HSE06 ΔSCF on r2SCAN geometries predicts that the P_S–Vac_S center in molybdenite (MoS2) in P63/mmc (2H polytype, at the measured lattice, charge -1, atom: S with 3 Mo at 2.36 to 2.37 Å, 3.2 Å from the defect) (remark: such values missed their lab check, which had only other elements) has a S 2p binding energy shift with respect to the pristine bulk of -0.52 eV.
r2SCAN ΔSCF predicts that a vacancy of S next to a vacancy of W in 2H-WS2 in P63/mmc (2H polytype, at the measured lattice, charge 0, atom: S with 3 W at 2.35 to 2.43 Å, 3.1 Å from the defect) (remark: such values missed their lab check, which had only other elements) has a S 2p binding energy shift with respect to the pristine bulk of 0.24 eV, an initial-state S 2p binding-energy shift with respect to the pristine crystal of 0.29 eV and a final-state contribution to the S 2p core-level shift relative to the perfect crystal of -0.05 eV.
HSE06 ΔSCF on r2SCAN geometries gives As on Si's site next to S on O's site in alpha-quartz SiO2 in P3221 (charge -1, atom: S with 1 Si at 2.08 Å and 1 As at 2.28 Å, part of the defect) (remark: such values missed their lab check, which had only other elements) a ΔEB(S 2p) relative to S_O (q = 0) of -1.50 eV.
HSE06 ΔSCF on r2SCAN geometries predicts that S on O's site next to interstitial O in monoclinic HfO2 in P21/c (charge -2, on the O site with 3 Hf at 2.04 to 2.14 Å, atom: S with 5 Hf at 2.40 to 3.07 Å and 9 O at 2.60 to 3.01 Å, part of the defect) (remark: such values missed their lab check, which had only other elements) has a ΔEB(S 2p) relative to S_O (q = 0) of -0.52 eV.
HSE06 ΔSCF on r2SCAN geometries predicts that the S_Si–Sn_Si center in Si (charge 0, atom: S with 3 Si at 2.43 to 2.45 Å and 1 Sn at 2.63 Å, part of the defect) (remark: such values missed their lab check, which had only other elements; one k-point can split like atoms by about 0.3 eV; less sure, as charge may have moved towards the hole) has a ΔEB(S 2p) relative to S_Si (q = 0) of -0.15 eV.
r2SCAN ΔSCF on HSE06+D3(BJ) geometries gives an S atom (bonded to 1 O at 1.57 Å and 3 Mo at 2.36 to 2.38 Å; 1.6 Å from the defect's centre; 1.2 Å into the monolayer MoS2 from the interface) at an O dangling bond (backed by one Si) (charge +1; 0.3 Å into the amorphous SiO2 from the interface) in a stack of amorphous SiO2 on monolayer MoS2 (remark: atoms' shifts narrowly missed their lab check; one small model of the interface; atoms move off their sites) a core-level S 2p binding-energy shift (relative to the mean line inside the monolayer MoS2 without the defect) of 3.35 eV.
HSE06 ΔSCF on r2SCAN geometries predicts that the S_O–H_i center in β-Ga2O3 (charge +1, on the O site with 3 Ga at 1.84 to 1.94 Å, atom: S with 3 Ga at 2.19 to 2.30 Å and 1 O at 2.83 Å, part of the defect) (remark: such values missed their lab check, which had only other elements) has a ΔEB(S 2p) relative to S_O (q = 0) of 0.43 eV.